P6322 CaTa4O11(11-20) on I41/amd CaCrO4(110) by r²SCAN+rVV10 with HSE06 band edges → valence-band edge of CaTa4O11 above that of CaCrO4 0.793 eV, conduction-band edge of CaTa4O11 above that of CaCrO4 2.19 eV
ZnGa2O4 (110) [Fd-3m]/CoCr2O4 (110) [Fd-3m] stack, fit 2 by r²SCAN+rVV10 with HSE06 band edges → valence-band edge of ZnGa2O4 above that of CoCr2O4 -1.55 eV, conduction-band edge of ZnGa2O4 above that of CoCr2O4 -0.981 eV
MgF2 (100) [P4_2/mnm]/LiTaO3 (11-20) [R3c] stack by r²SCAN+rVV10 with HSE06 band edges → valence-band edge of MgF2 above that of LiTaO3 -2.11 eV, conduction-band edge of MgF2 above that of LiTaO3 2.28 eV
InTaO4 (110) [P2/c]/Gd2O3 (110) [Ia-3] stack by r²SCAN+rVV10 with HSE06 band edges (remark: 4f levels left out) → valence-band edge of InTaO4 above that of Gd2O3 -0.445 eV, conduction-band edge of InTaO4 above that of Gd2O3 -0.478 eV
CeO2 (111) [Fm-3m]/BN (0001) [P6_3/mmc] stack, fit 2 by r²SCAN+rVV10 with HSE06 band edges → valence-band edge of CeO2 above that of BN -1.29 eV, conduction-band edge of CeO2 above that of BN -3.33 eV
HfO2 (11-1) [P2_1/c]/InGaSb2 (100) [P-4m2] [zincblende (110)] stack by r²SCAN+rVV10 with HSE06 band edges → valence-band edge of HfO2 above that of InGaSb2 -3.32 eV, conduction-band edge of HfO2 above that of InGaSb2 2.24 eV
NaF (100) [Fm-3m]/BeSe (100) [F-43m] stack by r²SCAN+rVV10 with HSE06 band edges → valence-band edge of NaF above that of BeSe -5.92 eV, conduction-band edge of NaF above that of BeSe -0.423 eV
WSe2 (0001) [P6_3/mmc]/AgScSe2 (10-10) [P-3m1] stack by r²SCAN+rVV10 with HSE06 band edges → valence-band edge of WSe2 above that of AgScSe2 0.590 eV, conduction-band edge of WSe2 above that of AgScSe2 0.655 eV